Computed values

α-quartz germanium dioxide, F atom occupying an O lattice site paired with a vacancy on the O sublattice, charge 0, spin 1/2, about C1 symmetry, nucleus: Ge with 3 O at 1.78 to 1.79 Å, with the most spin; HSE06 (remark: this charge is never the stable one; the isotropic part lacks core polarization); isotropic ⁷³Ge hyperfine constant -540 MHz; ⁷³Ge dipolar hyperfine constant T (A∥ = a_iso + 2T) -11.9 MHz
diamond-cubic germanium (space group Fd-3m, No. 227), vacancy paired with a H interstitial, at the measured lattice, charge -2, spin 1/2, about Cs symmetry, nucleus: Ge with 4 Ge at 2.46 to 2.52 Å, 4.47 Å from the atom with the most spin, mean of 2 alike; r2SCAN on HSE06 geometries (remark: probably depends on the cell's size; sensitive to the k-mesh; the isotropic part lacks core polarization); isotropic ⁷³Ge hyperfine constant -6.61 MHz; ⁷³Ge dipolar hyperfine constant T (A∥ = a_iso + 2T) -0.86 MHz
zinc-blende SiGe (space group F-43m), Ni on Si's site, an ordered alloy, charge -1, spin 1/2, about Cs symmetry, nucleus: Ge with 1 Ni at 2.29 Å and 3 Si at 2.35 to 2.43 Å, 2.29 Å from the atom with the most spin; HSE06 (remark: not the lowest state that a search found; not HSE06's ground state; the isotropic part lacks core polarization); isotropic ⁷³Ge hyperfine constant 17.4 MHz; ⁷³Ge dipolar hyperfine constant T (A∥ = a_iso + 2T) 3.75 MHz